Y2CoNi3Si4 (P-4m2, #115), (100) plane strained biaxially by +0.5% | DFT-PBEsol | lattice constant c 9.549 Å | density 6.038 g/cm³ | mean distance to the nearest neighbour 2.432 Å | shortest distance from Y to its first shell of neighbours 2.980 Å | longest distance from Y to its first shell of neighbours 3.101 Å | strain normal to the (100) plane -0.347 %
CrPt5 (P4/mmm, #123), under biaxial strain of +1% in the (001) plane, other dimensions fixed | DFT-PBEsol (remark: doubtful) | largest spin moment on one atom 0.605 μB | magnetocrystalline anisotropy (positive for an easy axis) 0.015 meV/atom | magnetocrystalline anisotropy per volume (positive for an easy axis) 0.166 MJ/m³
alpha-boron oxide, starting from the P31 structure | DFT (LDA) (remark: doubtful: it includes the strain energy of another functional's geometry) | formation energy -2.67 eV per atom; vs measured: formation enthalpy = -1272.8 kJ/mol (hexagonal, 298 K)
Si4Ge3Sn (Amm2), at 4 GPa | DFT-HSE06 | calculated band gap 0.49 eV
MoTlOCl4 (C2, #5), +2% [001] uniaxial strain | r2SCAN+rVV10 | magnetic moment 0.14 μB per atom
ZrTi2MoN4 (R3m), -1.5% biaxial strain in the (0001) plane, other dimensions held | PET-MAD-S 1.6 (machine-learned potential) | energy relative to the unstrained cell 7.877 meV/atom | mean in-plane stress, positive in tension -8.492 GPa
FeNiSe (P-3m1, #164) | SOGGA (remark: doubtful: it includes the strain energy of another functional's geometry) | formation energy -0.10 eV per atom
UPSe (P4/nmm, #129), +0.8% [001] uniaxial strain | DFT-HSE06 | calculated band gap 0.00 eV
Mn2RuAuSb2 (P-4m2), +2% uniaxial strain along [110] | PBEsol+SOC | calculated band gap 0.00 eV
strontium titanate (SrTiO3) (R-3c, #167) | AM05 | calculated band gap 1.98 eV; vs measured: SrTiO3 (cubic perovskite): band gap = 3.25 eV (indirect)
TiV2W (Immm, #71) | MACE-MPA-0 (machine-learned potential) | volume 14.9 Å³ per atom
Co5Ni2 (C2/m, #12) | PBEsol+DMFT | largest lasting moment of a d shell in the paramagnet 0.838 μB | largest instantaneous moment of a d shell 1.626 μB | mass enhancement of the quasiparticles 2.274
TaV2C2 (R-3m, #166) | BEEF-vdW | density of states within about 0.2 eV of the Fermi level 0.541 states/eV per atom
SbIn3Se6 (P21/m) | DFT-r2SCAN | mean distance from the Se site to its first shell of neighbours 2.781 Å
HfZrTaO6 (I4mm, #107) | MS-B86bl (remark: doubtful: it includes the strain energy of another functional's geometry) | formation energy -2.88 eV per atom
Mo2SSe2Te (P3m1, #156), (0001) plane strained biaxially by +2% | r2SCAN+rVV10 | calculated smallest direct gap 0.531 eV